Computed values

[DFT (PBE)] Sr2Fe2OS2F2 [I4/mmm, #139], magnetic ordering: ferromagnetic: formation enthalpy = -2.05 eV atom⁻¹
[DFT (PBEsol)] Ba2LaSbO6 [R-3] (remark: doubtful: it includes the strain energy of another functional's geometry): formation enthalpy = -2.74 eV atom⁻¹
[DFT (PBE)] PbWO4 [I41/amd]: formation enthalpy = -1.92 eV atom⁻¹; vs observed: PbWO4 (stolzite, I41/a): formation enthalpy -268.1 kcal/mol
[MACE-MPA-0 (machine-learned potential)] Ge5S2Se3 [C2/m]: formation enthalpy = -0.21 eV atom⁻¹
[DFT (r2SCAN)] NaAg2BiTe4 [I-42m, #121] (remark: doubtful: it includes the strain energy of another functional's geometry): formation enthalpy = -0.20 eV atom⁻¹
[MACE-MPA-0 (machine-learned potential)] HfZrSi2O8 [I-4]: formation enthalpy = -3.24 eV atom⁻¹
[DFT (r2SCAN)] W2SSe3 [P-3m1, #164] (remark: doubtful: it includes the strain energy of another functional's geometry): formation enthalpy = -0.66 eV atom⁻¹
[DFT (PBE)] Sn2CO6 [C222, #21] (remark: doubtful: it includes the strain energy of another functional's geometry): formation enthalpy = -0.95 eV atom⁻¹